Au6GeBi2 (0001) surface (P-3m1, no. 164), thickness t = 17.4 Å
functional: PBEsol
density of states within about 0.2 eV of the Fermi level: 0.366 states/eV per atom

Fe3Ir, (100)-oriented slab, ~8 Å thick ({0001} of the parent hexagonal lattice)
functional: HISS
density of states within about 0.2 eV of the Fermi level: 0.224 states/eV per atom
spin polarisation near the Fermi level: -23.10 %
largest spin moment on one atom: 3.339 μB

Sr2Ga3 (0 0 1) surface (Cmcm, no. 63), thickness t = 10.8 Å
functional: r2SCAN
density of states within about 0.2 eV of the Fermi level: 0.558 states/eV per atom

Mg2LaAu4Zn (11-20) surface (R-3m, no. 166), thickness t = 4.5 Å
functional: HSE06
density of states within about 0.2 eV of the Fermi level: 0.455 states/eV per atom

Ni2HfGe2 (I4/mmm, no. 139)
functional: r²SCAN+rVV10
density of states within about 0.2 eV of the Fermi level: 0.530 states/eV per atom

D1a WNi4 (1 0 1) surface, thickness t = 9.0 Å
functional: HISS
density of states within about 0.2 eV of the Fermi level: 0.449 states/eV per atom

ZrAu2Al2, (100) film, about 8 Å thick, with In for the outermost Al
functional: r2SCAN
remark: doubtful: the cells may differ in a second way, such as a distortion that only some of them made, so their differences needn't come from the stated change
density of states within about 0.2 eV of the Fermi level: 0.510 states/eV per atom

RhCo (P4/mmm, no. 123)
functional: HSE06
density of states within about 0.2 eV of the Fermi level: 0.511 states/eV per atom
spin polarisation near the Fermi level: -49.36 %
largest spin moment on one atom: 2.321 μB

ZrIrP (10-10) surface (P-62m, no. 189), thickness t = 11.0 Å
functional: r2SCAN
density of states within about 0.2 eV of the Fermi level: 0.369 states/eV per atom

Ag3GaAl2 (0 1 0) surface (Pmmn, no. 59), thickness t = 13.1 Å
functional: HSE06
density of states within about 0.2 eV of the Fermi level: 0.197 states/eV per atom

CaFeC (1 0 1) surface (P4/nmm, no. 129), thickness t = 12.6 Å
functional: mBEEF
density of states within about 0.2 eV of the Fermi level: 0.559 states/eV per atom

L12 Pt3In (Pm-3m), (311) surface, 4.8 Å film
functional: r2SCAN
density of states within about 0.2 eV of the Fermi level: 0.956 states/eV per atom

Ni2GaGe2 (Pmmn), (100) surface, 6.0 Å film
functional: HISS+SOC
density of states within about 0.2 eV of the Fermi level: 0.307 states/eV per atom

ReTe2 (0 0 1) surface (Pa-3, no. 205), thickness t = 13.1 Å
functional: rVV10
density of states within about 0.2 eV of the Fermi level: 0.599 states/eV per atom

IrBi2 (0 0 1) surface (C2/m, no. 12), thickness t = 17.5 Å
functional: MGGAC
density of states within about 0.2 eV of the Fermi level: 0.500 states/eV per atom

Y2GaSi2, (100)-oriented slab, ~8 Å thick, indexed on the ordered crystal's axes, outermost Y replaced by Lu
functional: PBEsol
density of states within about 0.2 eV of the Fermi level: 0.555 states/eV per atom

Fe4GaAl5 (1 1 0) surface (P4/mmm, no. 123), thickness t = 4.1 Å
functional: HSE12
density of states within about 0.2 eV of the Fermi level: 0.202 states/eV per atom
spin polarisation near the Fermi level: 39.49 %
largest spin moment on one atom: 3.065 μB

ScMn4P2 (1 0 0) surface (P4_2/mnm, no. 136), thickness t = 13.5 Å
functional: LDA
remark: doubtful
density of states within about 0.2 eV of the Fermi level: 0.894 states/eV per atom

Ta2PtPd4 (1 0 0) surface (C2/m, no. 12), thickness t = 8.9 Å
functional: SOGGA
density of states within about 0.2 eV of the Fermi level: 0.658 states/eV per atom

AgCu3In (0 0 1) surface (P-1, no. 2), thickness t = 12.1 Å
functional: HSEsol
density of states within about 0.2 eV of the Fermi level: 0.300 states/eV per atom

MnS2 (R-3m, no. 166), atomically thin sheet, number of layers: 2
functional: vdW-DF2
density of states within about 0.2 eV of the Fermi level: 0.309 states/eV per atom
spin polarisation near the Fermi level: -29.63 %
largest spin moment on one atom: 2.804 μB

Ba2CaTaO6 (0 1 0) surface (C2/m, no. 12), thickness t = 11.9 Å
functional: WC
density of states within about 0.2 eV of the Fermi level: 0.952 states/eV per atom

ZrCd (1 1 0) surface (P4/nmm, no. 129), thickness t = 8.7 Å
functional: v2-sregTM
density of states within about 0.2 eV of the Fermi level: 0.874 states/eV per atom

Pt2NiCu3 (C2/m), (100) surface, 15.6 Å film
functional: PBEsol
density of states within about 0.2 eV of the Fermi level: 0.699 states/eV per atom